Computed values

Q: What does DD-RSH-CAM give for Al_Zr in Sr6CaZr(BO3)6 (space group R-3, No. 148) (remark: further charges may be stable)?
A: The ε(0/1-) − E_v is 2.24 eV and the E_c − ε(0/1-) is 6.04 eV.

Task: estimate the r²SCAN with HSE06 band edges result for Cl_S in Ag2GeS3 (space group Cmc21, No. 36) (8b position, fractional coordinates 0.16, 0.2, 0.39) (remark: further charges may be stable).
Answer: ε(1+/1-) − E_v 1.26 eV and E_c − ε(1+/1-) 0.37 eV

Q: What does DFT-HSE06 give for N_O in delafossite LaCuO2?
A: The ε(1+/0) − E_v is 0.59 eV, the E_c − ε(1+/0) is 3.28 eV, the ε(0/1-) − E_v is 1.52 eV and the E_c − ε(0/1-) is 2.34 eV.

Task: estimate the DFT-HSE06 result for Va_Sn in TiSn9O20 (space group C2/m, No. 12) (Wyckoff 4i, at 0.4 0 0.9 in direct coordinates).
Answer: ε(3-/4-) − E_v 2.09 eV and E_c − ε(3-/4-) 1.18 eV

Q: What does DFT-HSE06 give for P_i in chalcopyrite BeSiP2 (remark: further charges may be stable)?
A: The ε(1+/1-) − E_v is 1.28 eV and the E_c − ε(1+/1-) is 0.60 eV.

Q: What does DFT-HSE06 give for N_S in Cu2BeSiS4 (space group I-42m, No. 121)?
A: The ε(0/1-) − E_v is 0.54 eV and the E_c − ε(0/1-) is 2.17 eV.

Task: estimate the r²SCAN with HSE06 band edges result for Sn on Sb's site in Cu3SbSe3 (space group Pnma).
Answer: ε(0/1-) − E_v 0.03 eV and E_c − ε(0/1-) 1.29 eV

Task: estimate the r²SCAN with HSE06 band edges result for Cu_Sr in SrCuScS3 (space group Cmcm, No. 63).
Answer: ε(0/1-) − E_v 0.03 eV and E_c − ε(0/1-) 1.86 eV

Task: estimate the DFT-HSE06 result for N_O in TlHCO2 (space group Pnna, No. 52).
Answer: ε(1+/0) − E_v 1.15 eV, E_c − ε(1+/0) 3.26 eV, ε(0/1-) − E_v 1.89 eV and E_c − ε(0/1-) 2.52 eV

Q: What does DFT-HSE06 give for Al on Zn's site in Sr2ZnWO6 (space group P21/c) (remark: further charges may be stable; The perfect crystal gains by a distortion that a defect or a carrier set off in another calculation, so it is probably unstable at 0 K, and these numbers are for the undistorted form)?
A: The ε(1+/0) − E_v is 3.93 eV and the E_c − ε(1+/0) is 0.65 eV.

Task: estimate the DFT-HSE06 result for O_i in Ca2Ge3O8 (space group C2/m, No. 12).
Answer: ε(2+/1+) − E_v 0.82 eV, E_c − ε(2+/1+) 4.24 eV, ε(1+/0) − E_v 1.35 eV, E_c − ε(1+/0) 3.71 eV, ε(0/2-) − E_v 3.57 eV and E_c − ε(0/2-) 1.48 eV

Task: estimate the r²SCAN+rVV10 with HSE06 band edges result for La on Ba's site in BaAg2SnSe4 (space group I222) (remark: further charges may be stable).
Answer: ε(1+/1-) − E_v 0.58 eV and E_c − ε(1+/1-) 0.28 eV

Task: estimate the DFT-HSE06 result for Mg_Ga in monoclinic Ga2S3 (position 4a, x/a = 0, y/b = 0.07, z/c = 0) (remark: further charges may be stable).
Answer: ε(0/1-) − E_v 0.61 eV and E_c − ε(0/1-) 2.34 eV

Q: What does r²SCAN with HSE06 band edges give for F_O in Sr2InTaO6 (space group P21/c, No. 14) (reduced coordinates (0.19, 0.02, 0.26), position 4e) (remark: further charges may be stable)?
A: The ε(1+/0) − E_v is 4.89 eV, the E_c − ε(1+/0) is 0.95 eV, the ε(0/1-) − E_v is 5.06 eV and the E_c − ε(0/1-) is 0.78 eV.

Q: What does DD-RSH-CAM give for C_O in A-La2O3 (position 1a, x/a = 0, y/b = 0, z/c = 0) (remark: further charges may be stable)?
A: The ε(4+/2+) − E_v is 3.37 eV, the E_c − ε(4+/2+) is 2.95 eV, the ε(2+/0) − E_v is 3.76 eV, the E_c − ε(2+/0) is 2.57 eV, the ε(0/1-) − E_v is 3.87 eV and the E_c − ε(0/1-) is 2.46 eV.

Task: estimate the DD-RSH-CAM result for Sn_i in Ruddlesden-Popper Sr2SnO4 (space group I4/mmm, No. 139) (remark: further charges may be stable).
Answer: ε(4+/2+) − E_v 2.94 eV, E_c − ε(4+/2+) 3.10 eV, ε(2+/0) − E_v 4.95 eV and E_c − ε(2+/0) 1.08 eV